{"compound": "H at an interstitial site in amorphous Ga-Zn oxide (Ga:Zn = 1:2 at. ratio)", "system": "156-atom sample no. 6", "method": "HSE06 (relaxed in HSE06) + transition-state theory with r2SCAN prefactors", "remark": "a learned potential made the glass; the activation energy is too high, to judge by measurements; a lower path may be missing", "log10 of the defect's diffusivity in cm²/s (charge +1, at 100 °C)": -17.2, "log10 of the defect's diffusivity in cm²/s (charge +1, at 200 °C)": -13.6, "log10 of the defect's diffusivity in cm²/s (charge +1, at 300 °C)": -11.3, "log10 of the defect's diffusivity in cm²/s (charge +1, at 400 °C)": -9.7}
{"compound": "H_i defect in amorphous In-Ga-Zn oxide, cation ratio In:Ga:Zn = 2:3:1", "system": "174-atom sample no. 3", "method": "HISS + transition-state theory with r2SCAN prefactors", "remark": "a learned potential made the glass; the activation energy is too high, to judge by measurements; the highest saddle's energy is only estimated", "log10 of the defect's diffusivity in cm²/s (at 100 °C, Fermi level at the conduction band minimum, with trapping at charge -1)": -17.9, "log10 of the defect's diffusivity in cm²/s (at 200 °C, Fermi level at the conduction band minimum, with trapping at charge -1)": -14.3, "log10 of the defect's diffusivity in cm²/s (at 300 °C, Fermi level at the conduction band minimum, with trapping at charge -1)": -12.0, "log10 of the defect's diffusivity in cm²/s (at 400 °C, Fermi level at the conduction band minimum, with trapping at charge -1)": -10.4}
{"compound": "O-vacancy defect in an a-Ga-Zn-O film composition of Ga:Zn = 5:1 (atomic)", "system": "174-atom sample no. 8", "method": "HISS + transition-state theory with r2SCAN prefactors", "remark": "a learned potential made the glass; not checked against measurements", "log10 of the defect's diffusivity in cm²/s (at 100 °C, Fermi level at the conduction band minimum, with trapping at charge 0)": -42.1, "log10 of the defect's diffusivity in cm²/s (at 200 °C, Fermi level at the conduction band minimum, with trapping at charge 0)": -33.5, "log10 of the defect's diffusivity in cm²/s (at 300 °C, Fermi level at the conduction band minimum, with trapping at charge 0)": -27.8, "log10 of the defect's diffusivity in cm²/s (at 400 °C, Fermi level at the conduction band minimum, with trapping at charge 0)": -23.9}
{"compound": "interstitial H in amorphous In-Ga-Zn oxide (In:Ga:Zn = 5:1:6)", "system": "mean over samples", "method": "HSE06 (relaxed in HSE06) + transition-state theory with r2SCAN prefactors", "remark": "a learned potential made the glass; the activation energy is too high, to judge by measurements", "log10 of the defect's diffusivity in cm²/s (charge +1, at 100 °C)": -15.9, "log10 of the defect's diffusivity in cm²/s (charge +1, at 200 °C)": -12.8, "log10 of the defect's diffusivity in cm²/s (charge +1, at 300 °C)": -10.9, "log10 of the defect's diffusivity in cm²/s (charge +1, at 400 °C)": -9.5}
{"compound": "oxygen vacancy, low-density amorphous InGaZnO4, 5.53 g/cc", "system": "168-atom sample no. 8", "method": "HSE06 (relaxed in HSE06) + transition-state theory with r2SCAN prefactors", "remark": "a learned potential made the glass; not checked against measurements", "log10 of the defect's diffusivity in cm²/s (charge +2, at 100 °C)": -19.1, "log10 of the defect's diffusivity in cm²/s (charge +2, at 200 °C)": -15.6, "log10 of the defect's diffusivity in cm²/s (charge +2, at 300 °C)": -13.4, "log10 of the defect's diffusivity in cm²/s (charge +2, at 400 °C)": -11.8}
{"compound": "H at an interstitial site in amorphous In-Zn oxide (In:Zn = 1:2 at. ratio)", "system": "156-atom sample no. 3", "method": "HSE06 + transition-state theory with r2SCAN prefactors", "remark": "a learned potential made the glass; the activation energy is too high, to judge by measurements", "log10 of the defect's diffusivity in cm²/s (charge +1, at 100 °C)": -20.1, "log10 of the defect's diffusivity in cm²/s (charge +1, at 200 °C)": -15.9, "log10 of the defect's diffusivity in cm²/s (charge +1, at 300 °C)": -13.2, "log10 of the defect's diffusivity in cm²/s (charge +1, at 400 °C)": -11.2}
{"compound": "interstitial H in amorphous In-Ga-Zn oxide (In:Ga:Zn = 4:2:3)", "system": "168-atom sample no. 4", "method": "DD-PBE0 + transition-state theory with r2SCAN prefactors", "remark": "a learned potential made the glass; the activation energy is too high, to judge by measurements", "log10 of the defect's diffusivity in cm²/s (charge +1, at 100 °C)": -22.8, "log10 of the defect's diffusivity in cm²/s (charge +1, at 200 °C)": -18.0, "log10 of the defect's diffusivity in cm²/s (charge +1, at 300 °C)": -15.0, "log10 of the defect's diffusivity in cm²/s (charge +1, at 400 °C)": -12.8}
{"compound": "V_O in amorphous In-Ga-Zn-O (In:Ga:Zn = 3:1:2 at. ratio)", "system": "168-atom sample no. 6", "method": "HSE06 (relaxed in HSE06) + transition-state theory with r2SCAN prefactors", "remark": "a learned potential made the glass; not checked against measurements; corrected for the glass's own relaxation; a lower path may be missing", "log10 of the defect's diffusivity in cm²/s (at 200 °C, Fermi level at the conduction band minimum, with trapping at charge 0)": -16.5}
{"compound": "H_i defect in amorphous In-Ga-Zn oxide, cation ratio In:Ga:Zn = 1:3:6", "system": "154-atom sample no. 6", "method": "HSE06 (relaxed in HSE06) + transition-state theory with r2SCAN prefactors", "remark": "a learned potential made the glass; the activation energy is too high, to judge by measurements", "log10 of the defect's diffusivity in cm²/s (at 100 °C, Fermi level at the conduction band minimum, with trapping at charge -1)": -14.1, "log10 of the defect's diffusivity in cm²/s (at 200 °C, Fermi level at the conduction band minimum, with trapping at charge -1)": -11.4, "log10 of the defect's diffusivity in cm²/s (at 300 °C, Fermi level at the conduction band minimum, with trapping at charge -1)": -9.7, "log10 of the defect's diffusivity in cm²/s (at 400 °C, Fermi level at the conduction band minimum, with trapping at charge -1)": -8.5}
{"compound": "V_O in amorphous In-Ga-Zn-O (In:Ga:Zn = 1:1:4 at. ratio)", "system": "156-atom sample no. 1", "method": "DD-PBE0 + transition-state theory with r2SCAN prefactors", "remark": "a learned potential made the glass; not checked against measurements", "log10 of the defect's diffusivity in cm²/s (charge +2, at 100 °C)": -24.7, "log10 of the defect's diffusivity in cm²/s (charge +2, at 200 °C)": -19.8, "log10 of the defect's diffusivity in cm²/s (charge +2, at 300 °C)": -16.6, "log10 of the defect's diffusivity in cm²/s (charge +2, at 400 °C)": -14.4}
{"compound": "interstitial H in amorphous In-Zn oxide (In:Zn = 1:1)", "system": "mean over samples", "method": "HSE06 (relaxed in HSE06) + transition-state theory with r2SCAN prefactors", "remark": "a learned potential made the glass; the activation energy is too high, to judge by measurements", "log10 of the defect's diffusivity in cm²/s (at 100 °C, Fermi level at the conduction band minimum, with trapping at charge -1)": -17.4, "log10 of the defect's diffusivity in cm²/s (at 200 °C, Fermi level at the conduction band minimum, with trapping at charge -1)": -14.1, "log10 of the defect's diffusivity in cm²/s (at 300 °C, Fermi level at the conduction band minimum, with trapping at charge -1)": -11.9, "log10 of the defect's diffusivity in cm²/s (at 400 °C, Fermi level at the conduction band minimum, with trapping at charge -1)": -10.4}
{"compound": "an O vacancy in amorphous In-Ga-Zn oxide (In:Ga:Zn = 1:3:2)", "system": "168-atom sample no. 1", "method": "HSE06 (relaxed in HSE06) + transition-state theory with r2SCAN prefactors", "remark": "a learned potential made the glass; not checked against measurements; corrected for the glass's own relaxation", "log10 of the defect's diffusivity in cm²/s (at 100 °C, Fermi level at the conduction band minimum, with trapping at charge 0)": -23.8, "log10 of the defect's diffusivity in cm²/s (at 200 °C, Fermi level at the conduction band minimum, with trapping at charge 0)": -19.1, "log10 of the defect's diffusivity in cm²/s (at 300 °C, Fermi level at the conduction band minimum, with trapping at charge 0)": -16.0, "log10 of the defect's diffusivity in cm²/s (at 400 °C, Fermi level at the conduction band minimum, with trapping at charge 0)": -13.9}
{"compound": "V_O in amorphous In-Ga-Zn-O (In:Ga:Zn = 3:2:1 at. ratio)", "system": "174-atom sample no. 6", "method": "r2SCAN + transition-state theory", "remark": "a learned potential made the glass; not checked against measurements", "log10 of the defect's diffusivity in cm²/s (charge +2, at 100 °C)": -16.9, "log10 of the defect's diffusivity in cm²/s (charge +2, at 200 °C)": -13.4, "log10 of the defect's diffusivity in cm²/s (charge +2, at 300 °C)": -11.1, "log10 of the defect's diffusivity in cm²/s (charge +2, at 400 °C)": -9.5}
{"compound": "interstitial H in amorphous Ga-Zn oxide (Ga:Zn = 1:1)", "system": "162-atom sample no. 5", "method": "HSE06 + transition-state theory with r2SCAN prefactors", "remark": "a learned potential made the glass; the activation energy is too high, to judge by measurements", "log10 of the defect's diffusivity in cm²/s (charge +1, at 100 °C)": -15.4, "log10 of the defect's diffusivity in cm²/s (charge +1, at 200 °C)": -12.6, "log10 of the defect's diffusivity in cm²/s (charge +1, at 300 °C)": -10.8, "log10 of the defect's diffusivity in cm²/s (charge +1, at 400 °C)": -9.5}
{"compound": "O-vacancy defect in an a-In-Zn-O film composition of In:Zn = 1:3 (atomic)", "system": "153-atom sample no. 1", "method": "r2SCAN + transition-state theory", "remark": "a learned potential made the glass; not checked against measurements", "log10 of the defect's diffusivity in cm²/s (charge +2, at 100 °C)": -12.7, "log10 of the defect's diffusivity in cm²/s (charge +2, at 200 °C)": -10.4, "log10 of the defect's diffusivity in cm²/s (charge +2, at 300 °C)": -9.0, "log10 of the defect's diffusivity in cm²/s (charge +2, at 400 °C)": -8.1}
{"compound": "H at an interstitial site in amorphous In-Ga oxide (In:Ga = 1:2 at. ratio)", "system": "180-atom sample no. 2", "method": "DD-PBE0 + transition-state theory with r2SCAN prefactors", "remark": "a learned potential made the glass; the activation energy is too high, to judge by measurements", "log10 of the defect's diffusivity in cm²/s (at 100 °C, Fermi level at the conduction band minimum, with trapping at charge -1)": -21.7, "log10 of the defect's diffusivity in cm²/s (at 200 °C, Fermi level at the conduction band minimum, with trapping at charge -1)": -17.2, "log10 of the defect's diffusivity in cm²/s (at 300 °C, Fermi level at the conduction band minimum, with trapping at charge -1)": -14.2, "log10 of the defect's diffusivity in cm²/s (at 400 °C, Fermi level at the conduction band minimum, with trapping at charge -1)": -12.1}